DFT results

PBEsol predicts that the (001) c-Si surface (H-capped slab of thickness 12.2 Å) has an excess energy per unit surface area vs. the bulk and free H2 molecules of 0.495 J/m².

SevenNet-l3i5 (machine-learned potential) predicts that the (11-20) rhombohedral ordered Sn0.25Ge0.75 surface (R3m) (H-capped slab of thickness 6.3 Å) has an excess energy per unit surface area vs. the bulk and free H2 molecules of 0.536 J/m².

PBEsol gives the (111) diamond-cubic Ge surface (Fd-3m) (H-capped slab of thickness 9.9 Å) an excess energy per unit surface area vs. the bulk and free H2 molecules of 0.310 J/m².

SevenNet-0 (machine-learned potential) predicts that the (110) 3C-SiC surface (H-capped slab of thickness 12.3 Å) has an excess energy per unit surface area vs. the bulk and free H2 molecules of -0.223 J/m².